| formula | symmetry | functional | remark | ΔH_mix relative to La3TaO7 (Cmcm) and Y3TaO7 (Cmcm) [meV atom⁻¹] |
|---|---|---|---|---|
| monoclinic Ta2YLa5O14 | C2/m, No. 12 | PBEsol | doubtful: the cell and its end members may not have kept one structure | 22.40 |